Computed values

BaC2O5 (Cm) was studied in HSE06, of the electrons alone, at long wavelengths, where its birefringence equals 0.194 and its index of refraction (n) equals 1.564.
Within HSE, Li2HfTiRhIrGeSi (R3m, rhombohedral) is found to have a calculated E_g of 1.99 eV.
Be3SiP2Se2 (P-4m2) (temperature: 600, grain: 20) was studied in Boltzmann equation in r²SCAN, where its average κ_L at 600 K (BTE, r2SCAN) equals 29.53 W/(m K), its lowest directional κ_L at 600 K (r2SCAN, phonon BTE) equals 18.29 W/(m K), its lattice thermal conductivity anisotropy ratio κ_max/κ_min at 600 K (BTE, r2SCAN) equals 1.92, its r2SCAN BTE mode-averaged phonon linewidth normalized by frequency at 600 K equals 0.67 %, its coherence fraction κ_C/(κ_P + κ_C) at 600 K from r2SCAN BTE calculations equals 0.47 % and its orientationally averaged lattice thermal conductivity κ_lat for 20 nm grains at 600 K from the Boltzmann transport equation with r2SCAN equals 7.86 W/(m K).
Within anisotropic Eliashberg theory in r²SCAN, PdAs2Se2 (R-3m, rhombohedral) (spin-orbit: if heavy) is found to have a superconducting transition temperature from anisotropic Eliashberg theory in r2SCAN, including any correction for spin-orbit coupling of 1.2 K.